Simulation summary

According to HSE06 on r2SCAN geometries, an O atom (bonded to 4 In; 3.77 Å from the defect) at an O vacancy holding one H (charge -1; as H on metal; the missing O was bonded to 3 In and 1 Ga; nearest metals Ga at 1.6 Å, In at 1.8 Å, In at 2.3 Å, In at 2.7 Å and In at 3.4 Å) in amorphous In-Ga-Zn-O (In:Ga:Zn = 3:1:1) (remark: such values missed their lab check; a learned potential made the glass; metals trap two of the electrons, and in HSE06 such forms are almost never as stable as charge +1) has an oxygen-17 quadrupolar coupling C_Q of 5.63 MHz. According to r2SCAN with semicore states, an O atom (bonded to 3 In and 1 Zn at 2.06 to 2.22 Å) in amorphous In-Zn oxide (In:Zn = 1:5) (defect-free, quenched sample 4) (remark: such values missed their lab check; a learned potential made the glass; the sign means little, as η is near 1) has an oxygen-17 quadrupolar coupling C_Q of 2.67 MHz. According to r2SCAN, an O atom (bonded to 1 In and 3 Zn; 2.84 Å from the defect) at an O vacancy (charge +2; the missing O was bonded to 1 In and 3 Zn; nearest metals Zn at 2.0 Å, Zn at 2.0 Å, In at 2.4 Å, Zn at 2.5 Å and Zn at 2.9 Å) in amorphous In-Ga-Zn-O (In:Ga:Zn = 1:3:6) (remark: such values missed their lab check; a learned potential made the glass) has an oxygen-17 quadrupolar coupling C_Q of -3.25 MHz and an electric-field-gradient (EFG) asymmetry η of 0.58. At the HSE06 on r2SCAN geometries level, an O atom (bonded to 1 Ga and 2 Zn; 3.91 Å from the defect) at an O vacancy holding one H (charge +1; as H on metal; the missing O was bonded to 2 Ga and 1 Zn; nearest metals Ga at 1.7 Å, Zn at 3.0 Å, Ga at 3.0 Å, Ga at 3.2 Å and Ga at 3.5 Å) in amorphous Ga-Zn oxide (Ga:Zn = 2:1) (remark: such values missed their lab check; a learned potential made the glass; includes a lasting rearrangement of the glass; the sign means little, as η is near 1) shows an oxygen-17 quadrupolar coupling C_Q of 4.12 MHz. At the r2SCAN with semicore states level, an O atom (bonded to 2 In and 1 Zn at 1.90 to 2.08 Å) in In-Zn-O in the amorphous phase (In:Zn at. ratio 2:1) (pristine, quenched model 7) (remark: such values missed their lab check; a learned potential made the glass) shows an oxygen-17 quadrupolar coupling C_Q of 5.29 MHz. At the r2SCAN with semicore states level, an O atom (bonded to 4 In at 2.16 to 2.25 Å) in amorphous In-Ga-Zn oxide (In:Ga:Zn = 3:2:1) (defect-free, quenched sample 4) (remark: such values missed their lab check; a learned potential made the glass) shows an oxygen-17 quadrupolar coupling C_Q of 3.15 MHz. According to LAK on r2SCAN geometries, an O atom (bonded to 3 Ga; 3.04 Å from the defect) at interstitial H (charge -1; as H on metal; nearest metals Zn at 1.6 Å, Ga at 1.7 Å, Ga at 3.0 Å, Ga at 3.1 Å and Ga at 3.6 Å) in amorphous Ga-Zn oxide (Ga:Zn = 5:1) (remark: such values missed their lab check; a learned potential made the glass; usually not the lowest form at this charge) has an oxygen-17 quadrupolar coupling C_Q of 5.89 MHz. According to HSE06 on r2SCAN geometries, an O atom (bonded to 1 In and 2 Ga; 3.56 Å from the defect) at an O vacancy holding two H (charge 0; as two H on metals; the missing O was bonded to 3 In and 1 Ga; nearest metals In at 1.9 Å, In at 2.1 Å, Ga at 2.4 Å, In at 2.5 Å and In at 3.9 Å) in In-Ga-O in the amorphous phase (In:Ga at. ratio 1:1) (remark: such values missed their lab check; a learned potential made the glass) has an oxygen-17 quadrupolar coupling C_Q of 5.14 MHz. According to HSE06 on r2SCAN geometries, an O atom (bonded to 1 In, 1 Ga and 1 Zn; 2.75 Å from the defect) at an O vacancy holding one H (charge +1; as H on metal; the missing O was bonded to 2 Ga and 1 Zn; nearest metals Ga at 1.8 Å, Zn at 2.2 Å, Ga at 2.9 Å, Zn at 3.1 Å and Zn at 3.2 Å) in amorphous In-Ga-Zn oxide (In:Ga:Zn = 1:1:2) (remark: such values missed their lab check; a learned potential made the glass; includes a lasting rearrangement of the glass) has an oxygen-17 quadrupolar coupling C_Q of 6.22 MHz. According to LAK on r2SCAN geometries, an O atom (bonded to 1 In and 3 Ga; 2.77 Å from the defect) at interstitial H (charge -1; as H on metal; nearest metals Ga at 1.6 Å, In at 2.1 Å, Ga at 2.8 Å, Ga at 2.8 Å and Ga at 2.8 Å) in In-Ga-O in the amorphous phase (In:Ga at. ratio 1:2) (remark: such values missed their lab check; a learned potential made the glass; usually not the lowest form at this charge) has an oxygen-17 quadrupolar coupling C_Q of -1.93 MHz. According to LAK on r2SCAN geometries, an O atom (bonded to 3 Ga; 3.54 Å from the defect) at interstitial H (charge +1; as a hydroxyl; nearest metals Ga at 2.3 Å, Ga at 2.4 Å, Ga at 2.4 Å, Ga at 2.5 Å and Ga at 2.9 Å) in amorphous Ga2O3 (a-Ga2O3) (remark: such values missed their lab check; a learned potential made the glass) has an oxygen-17 quadrupolar coupling C_Q of 6.04 MHz. According to HSE06 on r2SCAN geometries, an O atom (bonded to 1 Ga and 3 Zn; 3.58 Å from the defect) at interstitial H (charge -1; as a hydroxyl; nearest metals Zn at 2.3 Å, Zn at 2.4 Å, Zn at 2.5 Å, Ga at 2.5 Å and Zn at 2.7 Å) in amorphous Ga-Zn oxide (Ga:Zn = 1:5) (remark: such values missed their lab check; a learned potential made the glass; metals trap two of the electrons, and in HSE06 such forms are almost never as stable as charge +1; includes a lasting rearrangement of the glass) has an oxygen-17 quadrupolar coupling C_Q of 3.68 MHz. At the r2SCAN level, an O atom (bonded to 2 In and 1 Ga; 3.54 Å from the defect) at an O vacancy (charge 0; the missing O was bonded to 3 In and 1 Ga; nearest metals In at 2.0 Å, In at 2.1 Å, In at 2.1 Å, Ga at 2.3 Å and Ga at 4.0 Å) in In-Ga-O in the amorphous phase (In:Ga at. ratio 2:1) (remark: such values missed their lab check; a learned potential made the glass; it may ionize in a larger cell) shows an oxygen-17 quadrupolar coupling C_Q of 4.97 MHz and an electric-field-gradient (EFG) asymmetry η of 0.13. According to r2SCAN, an O atom (bonded to 1 In and 2 Zn; to 1 In and 3 Zn without the defect; 2.79 Å from the defect) at an O vacancy (charge 0; the missing O was bonded to 2 In and 1 Ga; nearest metals In at 1.6 Å, Ga at 1.7 Å, In at 2.4 Å, Zn at 3.3 Å and In at 3.6 Å) in amorphous In-Ga-Zn oxide (In:Ga:Zn = 5:1:6) (remark: such values missed their lab check; a learned potential made the glass; it may ionize in a larger cell) has an oxygen-17 quadrupolar coupling C_Q of 2.72 MHz and an electric-field-gradient (EFG) asymmetry η of 0.38. According to HSE06 on r2SCAN geometries, an O atom (bonded to 1 In and 3 Zn; 3.42 Å from the defect) at an O vacancy (charge 0; the missing O was bonded to 2 In and 2 Zn; nearest metals Zn at 2.1 Å, Zn at 2.2 Å, In at 2.3 Å, In at 2.6 Å and Zn at 3.3 Å) in In-Zn-O in the amorphous phase (In:Zn at. ratio 1:2) (remark: such values missed their lab check; a learned potential made the glass) has an oxygen-17 quadrupolar coupling C_Q of 1.66 MHz. According to LAK on r2SCAN geometries, an O atom (bonded to 1 In, 1 Ga and 1 Zn at 1.85 to 2.18 Å) in amorphous In-Ga-Zn-O (In:Ga:Zn = 1:2:1) (pristine, quenched model 8) (remark: such values missed their lab check; a learned potential made the glass) has an oxygen-17 quadrupolar coupling C_Q of 5.71 MHz.